Calculated properties

At the PBEsol level, La₂TiScO₆ (space group #148) shows a Fermi-level density of states of 0.251 states/eV per atom, a spin polarisation near the Fermi level of 96.63 % and a largest local spin magnetic moment μ_spin of 0.639 μ_B.

At the PBEsol level, Ru₃Rh₂Al₅ (space group #123) (-1% biaxial strain in the (100) plane) (remark: doubtful: the k-mesh, or the interpolation on it, may be too coarse) shows a Fermi-level density of states of 0.575 states/eV per atom.

At the WC level, LuAuSn (space group P63mc) (at 1.5 GPa) shows a Fermi-level density of states of 0.145 states/eV per atom.

According to PBE, WC-type vanadium(III) nitride (at 9 GPa) has a Fermi-level density of states of 0.133 states/eV per atom.

At the LDA level, TiMoAl₆ (space group #123) shows a Fermi-level density of states of 0.371 states/eV per atom.

According to PBEsol, HfAlN (space group #31) has a Fermi-level density of states of 0.323 states/eV per atom.

According to PBE, PbRuO₃ (space group #221) has a Fermi-level density of states of 0.465 states/eV per atom, a spin polarisation near the Fermi level of -12.38 % and a largest local spin magnetic moment μ_spin of 1.246 μ_B.

According to LDA, Ag₂CuSn (space group #11) has a Fermi-level density of states of 0.236 states/eV per atom.

According to optB88-vdW, WReS₂Se₂ (space group #187) has a Fermi-level density of states of 0.491 states/eV per atom and a largest local spin magnetic moment μ_spin of 0.000 μ_B.

At the rev-vdW-DF2 level, PtCoGeSi (space group #31) shows a Fermi-level density of states of 0.184 states/eV per atom.

According to WC, RuSi₂ (space group #225) (on the lattice of CoSi2) has a Fermi-level density of states of 0.670 states/eV per atom.

At the PBEsol level, A15 Mo₃Ge shows a Fermi-level density of states of 0.407 states/eV per atom.

At the MS2 level, LiGa₂ (space group #191) shows a Fermi-level density of states of 0.336 states/eV per atom.

At the LDA level, TiSiSe2 (space group Pmm2) (on the lattice of TiSiS2) shows a Fermi-level density of states of 0.482 states/eV per atom and a Fermi-surface average of vF of 3.168 10⁵ m/s.

At the r²SCAN level, HfTaNi₂ (space group #123) shows a Fermi-level density of states of 0.939 states/eV per atom and a Fermi-surface average of vF of 3.612 10⁵ m/s.

According to PBEsol, MgCoO₂ (space group #166) (at 6 GPa) has a Fermi-level density of states of 0.635 states/eV per atom, a Fermi-surface average of vF of 1.522 10⁵ m/s, a spin polarisation near the Fermi level of -100 % and a largest local spin magnetic moment μ_spin of 2.493 μ_B.

According to r²SCAN, Cu₅CoSn₂ (space group #25) (at 2.5 GPa) has a Fermi-level density of states of 0.496 states/eV per atom.

At the PBE level, RhCo (space group #187) (+0.5% biaxial strain in the (11-20) plane) shows a Fermi-level density of states of 1.013 states/eV per atom, a Fermi-surface average of vF of 3.773 10⁵ m/s, a spin polarisation near the Fermi level of -31.42 %, a largest local spin magnetic moment μ_spin of 1.966 μ_B, an E(ε) − E(0) of 0.827 meV per atom and an average in-plane stress (σxx + σyy)/2 (tensile > 0) of 2.163 GPa.

According to LDA, PtNi₃Al₄ (space group #123) (+2.4% biaxial strain in the (001) plane, other dimensions held) has a Fermi-level density of states of 0.411 states/eV per atom.

According to PBE, Si2CGe (space group R3m) (+3% uniaxial strain along [0001]) has a Fermi-level density of states of 0.245 states/eV per atom, an E(ε) − E(0) of 7.059 meV per atom and a σ_uniaxial (tensile > 0) of 5.455 GPa.

At the PBE level, half-Heusler LiAuSb (-1.5% uniaxial strain along [110]) shows a Fermi-level density of states of 0.434 states/eV per atom, a Fermi-surface average of vF of 7.822 10⁵ m/s, an E(ε) − E(0) of 0.220 meV per atom and a σ_uniaxial (tensile > 0) of -0.127 GPa.

At the PBE+SOC level, TaSnC₂ (space group #115) shows a Fermi-level density of states of 0.455 states/eV per atom and a Fermi-surface average of vF of 4.707 10⁵ m/s.

At the PBE level, Ta2Si (space group I4/mcm) shows a Fermi-level density of states of 0.526 states/eV per atom.

At the PBEsol level, VW (space group #65) (+1% biaxial strain in the (001) plane) shows a Fermi-level density of states of 0.885 states/eV per atom, a Fermi-surface average of vF of 5.030 10⁵ m/s, an E(ε) − E(0) of 3.332 meV per atom and an average in-plane stress (σxx + σyy)/2 (tensile > 0) of 3.796 GPa.

According to r²SCAN, Ni2GeSi (space group P21/m) (at 8 GPa) has a Fermi-level density of states of 0.234 states/eV per atom.

According to PBEsol, Ta₂NbN₃ (space group #189) (at 8 GPa) has a Fermi-level density of states of 0.121 states/eV per atom.

According to PBE, PtNiGeSi (space group #4) (+3% biaxial strain in the (100) plane) has a Fermi-level density of states of 0.458 states/eV per atom.

According to r²SCAN+rVV10, Au2BrI (space group Amm2) has a Fermi-level density of states of 0.070 states/eV per atom.

At the PW91 level, InGaCuO₄ (space group #160) shows a Fermi-level density of states of 0.387 states/eV per atom, a spin polarisation near the Fermi level of -97.52 % and a largest local spin magnetic moment μ_spin of 0.617 μ_B.

According to PBE+D3(BJ), iridium(IV) selenide (space group #164) (-1.2% biaxial strain in the (0001) plane) has a Fermi-level density of states of 0.621 states/eV per atom, a Fermi-surface average of vF of 4.593 10⁵ m/s, an E(ε) − E(0) of 3.971 meV per atom and an average in-plane stress (σxx + σyy)/2 (tensile > 0) of -2.646 GPa.

At the PBE level, Pb₂HfNbO₆ (space group #123) (+1% uniaxial strain along [001], other dimensions held) shows a Fermi-level density of states of 0.398 states/eV per atom.

At the rev-vdW-DF2 level, WSbI (space group #187) shows a Fermi-level density of states of 0.916 states/eV per atom.